First-principles data

| crystal | system | functional | remark | adsorption energy, negative when adsorption is favourable [eV] |
|---|---|---|---|---|
| NF3 adsorbate on TiN(111) capped with a saturated NH layer in place of the next N layer | molecular adsorbate, areal density 1.08 nm⁻² | r2SCAN+rVV10 | not checked against measurements; an idealized termination; at best metastable, as a reacted form is lower in r2SCAN+rVV10 | -0.20 |